Formula  Space group  System  Method  Density of states within about 0.4 eV of the Fermi energy [states/eV per atom]  Spin polarisation in the vicinity of the Fermi level [%]  Highest spin magnetic moment among all atomic sites [Bohr magnetons]
AgCr₄MnSe₈  No. 216  under biaxial strain of -1.6% in the (001) plane  DFT (r2SCAN)  0.235  76.58  4.103